Calculated properties

formula & case & method & result \\
\hline
transition state of the gas-phase ligand exchange Ti(N(CH3)2)3Cp + AlCl3 → Ti(N(CH3)2)2CpCl + Al(N(CH3)2)Cl2 & on the S = 0 spin surface & ωB97X-D3(BJ) & Ti-N distance (breaking bond) 3.07 Å; Ti-N Mayer bond order (breaking bond) 0.12; Al-Cl distance (breaking bond) 2.25 Å; Al-Cl Mayer bond order (breaking bond) 0.67; Ti-Cl distance (forming bond) 2.49 Å; Ti-Cl Mayer bond order (forming bond) 0.62 \\
the intermediate in the aqueous cleavage of the Ti-N bond of TiF3-NHTi(OH)3 (a cluster model of the oxidised surface of a nitride of Ti) by H3PO4 & 3 further explicit waters, etchant at 1 mol/L, a path on which the metal first binds the new group; at this point: with the bond whole and a new group other than water on the metal & B3LYP-D4/C-PCM & Ti-N distance (bond to the leaving group) 2.057 Å \\